First-principles data

| Crystal | Space group | System | Theory | Remark | Result |
|---|---|---|---|---|---|
| Ba2Cu2In | #71 | - | r2SCAN+SOC | - | average volume per atom 28 Å³/atom |
| CsNbI6 | R-3m | - | DFT-r2SCAN | doubtful | average high-frequency dielectric constant 5.734; direction-averaged n(0) 2.395 |
| Ca2CuO4 | #139 | in the unit cell of Sr2CuO4 | DFT-HSE06 | without LO-TO splitting | top zone-centre optical mode 543 cm-1 |
| Al2B3N5 | R3m | - | DFT-HSE06 | - | computed band gap 4.1 eV |
| VTaO4 | #109 | - | DFT-HSE06 | - | enthalpy of formation -2.9 eV atom⁻¹ |
| AgCoB | #129 | in the unit cell of MgCoB | MS-PBEl | - | DOS within ~0.2 eV of EF 0.446 states/eV per atom |
| Al5P3AsSb | R3m | - | DFT-PBEsol | - | C44 34.10 GPa; Poisson's ratio (Voigt–Reuss–Hill average) 0.274; empirically estimated Vickers hardness 5.982 GPa; longitudinal wave velocity of the polycrystalline aggregate 6.376 km s⁻¹; speed of sound (shear waves, polycrystal) 3.556 km s⁻¹; Debye temperature from elastic constants 417.5 K |
| Ag3GeS4 | #121 | - | DFT (LDA) | - | enthalpy of formation -0.2 eV atom⁻¹ |
| stannous selenide | #156 | ε_biax = +2.4% in the (0001) plane | r2SCAN+rVV10 | - | strain energy Es 5.703 meV/atom; average in-plane stress (σxx + σyy)/2 (tensile > 0) 1.223 GPa |
| Cd4BeTe5 | #160 | - | DFT-PBEsol | - | electron band mass 0.08 mₑ |
| Ba2SrMg | P4/mmm | - | DFT-PBEsol | - | bulk resistivity at room temperature 66 μΩ cm |
| ZrV2N | #129 | - | MN12-L | - | DOS within ~0.2 eV of EF 0.825 states/eV per atom |
| Sn2CGe | #186 | ε_biax = -3.6% in the (10-10) plane | LDA+SOC | - | DOS within ~0.2 eV of EF 0.184 states/eV per atom |
| Mo2CuC | P63/mmc | on the lattice of Nb2CuC | r2SCAN+SOC | - | computed band gap 0.0 eV |
| HfAu4Al3 | #123 | - | PET-OMat-S (machine-learned potential) | - | compression modulus 122 GPa |
| copper zinc tin sulphide | #82 | - | GLLB-SC | - | computed band gap 1.2 eV |